Crystal; Space group; Case; Theory; Remark; Isotropic ²⁷Al HFCC [MHz]; Axial hyperfine coupling constant b of ²⁷Al with A∥ = a + 2b [MHz]
alpha-Al₂O₃; R3̄c; nitrogen-for-oxygen substitution adjacent to a nitrogen-for-oxygen substitution, charge -1, spin 1/2, about C1 symmetry, nucleus: Al with 5 O at 1.87 to 2.01 Å and 1 N at 1.98 Å, 1.98 Å from the atom with the most spin; HSE06; the isotropic part lacks core polarization; 3.51; 2.55
AlN; -; silicon-for-nitrogen substitution, charge 0, spin 1/2, about C1 symmetry, nucleus: Al with 3 N at 1.87 to 1.88 Å and 1 Si at 2.22 Å, 2.22 Å from the atom with the most spin; PBEsol on HSE06 geometries; the isotropic part lacks core polarization; -11.8; 1.06